{"compound": "Al(N(CH3)2)3Cl adsorbed on Al/Rh-terminated RhAl(110)", "method": "rev-vdW-DF2", "d(Al–Cl) in the adsorbate [Å]": 2.17}